With r2SCAN, we obtain for CaHfIr2 [Fm-3m] a heat of formation of -0.66 eV per atom.

With r2SCAN, we obtain for TaSi [Pnma] a heat of formation of -0.42 eV per atom.

Calculations on a (010)-oriented BaAg2GeTe4 surface [I222] with r2SCAN yield a surface energy γ of 0.21 J/m^2.

With LDA, we obtain for a (112)-oriented TiAl3-type TaPd3 surface an E_vac − E_F of 5.24 eV.